Formula & Space group & System & Method & Remark & Surface formation energy [J/m2] \\
\hline
Ta$_{2}$AlO$_{6}$ & #136 & (001) facet, film 17.9 angstroms in thickness & optB88-vdW & doubtful: it includes the strain energy of another functional's geometry & 1.74 \\
Ni$_{3}$Fe & #194 & (0001) facet, film 6.0 angstroms in thickness & EAM (force field) & - & 1.63 \\
Heusler Co2MnGa & Fm-3m & (110) surface, 6.0 Å film & rSCAN & doubtful: it includes the strain energy of another functional's geometry & 2.21 \\
RbCl$_{3}$ & #2 & (100) facet, film 16.5 angstroms in thickness & r2SCAN & - & 0.07 \\
Y$_{2}$IrSi & #38 & (010) facet, film 4.1 angstroms in thickness & r²SCAN+D3(BJ)-ATM+SOC & doubtful: it includes the strain energy of another functional's geometry & 1.54 \\
V$_{11}$Co & #71 & (001) facet, film 18.4 angstroms in thickness & HSE06 & doubtful: it includes the strain energy of another functional's geometry & 2.94 \\
Tl$_{4}$InBr$_{5}$ & #87 & (100) facet, film 15.5 angstroms in thickness & LDA & doubtful: it includes the strain energy of another functional's geometry & 0.16 \\
Y$_{2}$Cu$_{2}$Ga & #15 & (100) facet, film 9.1 angstroms in thickness & MACE-MPA-0 (machine-learned potential) & - & 1.08 \\
Ba$_{2}$PdSe & #166 & (11-20) facet, film 9.1 angstroms in thickness & r2SCAN & - & 0.60 \\
AgBSe$_{2}$ & #122 & (110) facet, film 8.0 angstroms in thickness & r²SCAN+D3(BJ)-ATM & - & 0.31 \\
CaTl$_{2}$I$_{4}$ & #12 & (100) facet, film 13.0 angstroms in thickness & optB88-vdW & doubtful: it includes the strain energy of another functional's geometry & 0.17 \\
Cs$_{2}$TlVSe$_{4}$ & #121 & (100) facet, film 4.2 angstroms in thickness & PBEsol & - & 0.19 \\